Computed values

* La2Rh3Al9 (space group Cmcm): DFT-r2SCAN crystal density 5.62 g/cc, energy above the convex hull of competing phases -38 meV/atom, atomisation energy per atom 4.87 eV atom⁻¹, electronic density of states at the Fermi level N(EF) 0.39 per eV per atom
* calcium metaniobate(10-12) slab (space group P-3): r2SCAN+U E_surf 0.84 J/m^2
* 1T'-TaTe2 (space group C2/m), (20-1) surface: r2SCAN+rVV10 WF 4.93 eV
* Ta2VB2(201) slab (space group P4/mbm): DFT-r2SCAN WF 4.52 eV
* Zn2AsBr (space group I-42d): r2SCAN+rVV10 net magnetization 0.00 μB/atom
* Rb2LiCu5Se6 (space group P-4m2): DFT-r2SCAN difference in %R between polarizations (λ = 555 nm) 1 points
* TaPtGa (space group Cmcm): DFT-r2SCAN ΔEf -0.49 eV atom⁻¹
* β-LiAsSe2(010) slab: r2SCAN+rVV10 E_surf 0.33 J/m^2
* rock-salt tin monophosphide(100) slab (space group Fm-3m): DFT-r2SCAN E_surf 0.47 J/m^2
* Re2B (space group C2/m), spin-orbit: if heavy: Eliashberg theory (on r2SCAN's linear response, with PBEsol's spin-orbit correction) isotropic Eliashberg Tc 0.0 K, anisotropic Eliashberg Tc (r2SCAN, with any spin-orbit correction) 0.0 K, electron-phonon coupling strength 0.33, logarithmic moment ω_log of the Eliashberg spectral function at the r2SCAN level, after any spin-orbit correction 23.7 meV, Sommerfeld coefficient γ (r2SCAN, SOC-corrected where applicable) 2.73 mJ/(mol K²), λ × mean-squared phonon energy from r2SCAN (SOC correction included, if any) 387 meV²; vs experimental value: Re2B (hexagonal): superconducting temperature 2.8 K
* dimolybdenum trioxide (space group R-3c), temperature: 300, mass of: O, mass: 48.0: Boltzmann equation in r2SCAN+U, with O's mass set to 48 average frequency-normalised phonon broadening at room temperature from Boltzmann transport in r2SCAN+U with a modified mass for one element 0.51 %, relative coherence contribution to the lattice thermal conductivity at room temperature (BTE, r2SCAN+U, mass of one element modified) 1.16 %, proportion of heat-carrying phonon scattering caused by 4-phonon interactions at room temperature (Peierls-Boltzmann equation, r2SCAN with a Hubbard U correction, one element assigned a different mass) 3.8 %, mean free path above which phonons carry half of the heat at room temperature (Boltzmann transport equation, r²SCAN+U, altered mass for one element) 41.7 nm
* LiCu2Bi8Sb (space group P-3m1): r2SCAN+rVV10 ΔEf -0.04 eV atom⁻¹
* Sr10O(AsO4)6 (space group P-6): DFT-r2SCAN crystal density 4.40 g/cc, energy above the convex hull of competing phases 15 meV/atom, atomisation energy per atom 5.12 eV atom⁻¹
* K4MgBi2 (space group R-3m): DFT-r2SCAN compression modulus 12 GPa
* tricobalt phosphide(101) slab (space group P4/nmm): DFT-PBEsol E_surf 2.51 J/m^2
* silicon sesquitelluride (space group Cm), temperature: 600, bands: hse06, carriers: electrons, doping: 19: phonons at Γ and the response to a field (r2SCAN+rVV10) low-frequency dielectric constant used as input to AMSET 7.6, polar phonon effective energy ħω_eff 27 meV